compound, space group, theory, result
Sb4O4(SO4)(OH)2, Pca21, r2SCAN, 5s-projected electron count per Sb site in the occupied bands 1.6; Sb 5s-band center vs. VBM (occupied states) -5.89 eV; 5p-projected electron count per Sb site in the occupied bands 1.5; Sb 5p-band center vs. VBM (occupied states) -3.49 eV; 2p-projected electron count per O site in the occupied bands 5.0; O 2p-band center vs. VBM (occupied states) -3.39 eV
SrLa2YS4, "P2/m, no. 10", r2SCAN, 5d-projected electron count per La site in the occupied bands 2.1; 4f-projected electron count per La site in the occupied bands 0.2; band center ε_4f − EF of occupied La states -2.68 eV; 4d-projected electron count per Y site in the occupied bands 2.0; 3p-projected electron count per S site in the occupied bands 4.7; band center ε_3p − EF of occupied S states -4.75 eV